| Formula | Symmetry | Theory | Result |
|---|---|---|---|
| thorium rhodium boride (Th2Rh6B) | Fm-3m | r²SCAN | orbital-resolved DOS at EF for Th 6d (eV⁻¹ per Th atom) 0.18; orbital-resolved DOS at EF for Th 5f (eV⁻¹ per Th atom) 0.055; orbital-resolved DOS at EF for Rh 4d (eV⁻¹ per Rh atom) 0.93; orbital-resolved DOS at EF for B 2p (eV⁻¹ per B atom) 0.13 |
| intermetallic Sr2Ag3Al4Sn | P-4m2 | r²SCAN | orbital-resolved DOS at EF for Sr 4d (eV⁻¹ per Sr atom) 0.46; orbital-resolved DOS at EF for Ag 4d (eV⁻¹ per Ag atom) 0.058; orbital-resolved DOS at EF for Al 3p (eV⁻¹ per Al atom) 0.47; orbital-resolved DOS at EF for Sn 5s (eV⁻¹ per Sn atom) 0.039; orbital-resolved DOS at EF for Sn 5p (eV⁻¹ per Sn atom) 0.21 |
| potassium barium zirconium arsenide (K5BaZrAs4) | Cc | r2SCAN+rVV10 | orbital-resolved DOS at EF for Ba 5d (eV⁻¹ per Ba atom) 0.23; orbital-resolved DOS at EF for Zr 4d (eV⁻¹ per Zr atom) 0.059; orbital-resolved DOS at EF for As 4s (eV⁻¹ per As atom) 0.002; orbital-resolved DOS at EF for As 4p (eV⁻¹ per As atom) 1.67 |
| lithium bismuth oxide (Li6Bi2O7) | P21/c | r²SCAN | orbital-resolved DOS at EF for Bi 6s (eV⁻¹ per Bi atom) 0.045; orbital-resolved DOS at EF for Bi 6p (eV⁻¹ per Bi atom) 0.007; orbital-resolved DOS at EF for O 2p (eV⁻¹ per O atom) 0.032 |
| intermetallic Ag6Ga2Al | P-1 | r²SCAN | orbital-resolved DOS at EF for Ag 4d (eV⁻¹ per Ag atom) 0.048; orbital-resolved DOS at EF for Ga 4s (eV⁻¹ per Ga atom) 0.098; orbital-resolved DOS at EF for Ga 4p (eV⁻¹ per Ga atom) 0.36; orbital-resolved DOS at EF for Al 3p (eV⁻¹ per Al atom) 0.35 |
| intermetallic MnCoIr2 | I-4m2 | r²SCAN | orbital-resolved DOS at EF for Mn 3d (eV⁻¹ per Mn atom) 0.51; orbital-resolved DOS at EF for Co 3d (eV⁻¹ per Co atom) 1.30; orbital-resolved DOS at EF for Ir 5d (eV⁻¹ per Ir atom) 0.90 |
| Rh6Ir2Pt | C2/m | r²SCAN | orbital-resolved DOS at EF for Rh 4d (eV⁻¹ per Rh atom) 1.25; orbital-resolved DOS at EF for Ir 5d (eV⁻¹ per Ir atom) 0.96; orbital-resolved DOS at EF for Pt 5d (eV⁻¹ per Pt atom) 0.81 |
| intermetallic LiZr3In4 | P4/mmm | r²SCAN | orbital-resolved DOS at EF for Zr 4d (eV⁻¹ per Zr atom) 0.92; orbital-resolved DOS at EF for In 5s (eV⁻¹ per In atom) 0.030; orbital-resolved DOS at EF for In 5p (eV⁻¹ per In atom) 0.21 |
| intermetallic ZnGa6Sn | P4/mmm | r²SCAN | orbital-resolved DOS at EF for Zn 3d (eV⁻¹ per Zn atom) 0.012; orbital-resolved DOS at EF for Ga 4s (eV⁻¹ per Ga atom) 0.14; orbital-resolved DOS at EF for Ga 4p (eV⁻¹ per Ga atom) 0.29; orbital-resolved DOS at EF for Sn 5s (eV⁻¹ per Sn atom) 0.095; orbital-resolved DOS at EF for Sn 5p (eV⁻¹ per Sn atom) 0.38 |
| intermetallic Pt3CuAl | Cmcm | r²SCAN | orbital-resolved DOS at EF for Pt 5d (eV⁻¹ per Pt atom) 0.37; orbital-resolved DOS at EF for Cu 3d (eV⁻¹ per Cu atom) 0.20; orbital-resolved DOS at EF for Al 3p (eV⁻¹ per Al atom) 0.20 |
| Ba3NiSn4 | Pmmn | r²SCAN | orbital-resolved DOS at EF for Ba 5d (eV⁻¹ per Ba atom) 0.76; orbital-resolved DOS at EF for Ni 3d (eV⁻¹ per Ni atom) 0.75; orbital-resolved DOS at EF for Sn 5s (eV⁻¹ per Sn atom) 0.032; orbital-resolved DOS at EF for Sn 5p (eV⁻¹ per Sn atom) 0.48 |
| lanthanum tin bismuth telluride (La6SnBi2Te3) | C2/m | r2SCAN+rVV10 | orbital-resolved DOS at EF for Te 5s (eV⁻¹ per Te atom) 0.003; orbital-resolved DOS at EF for Te 5p (eV⁻¹ per Te atom) 0.055 |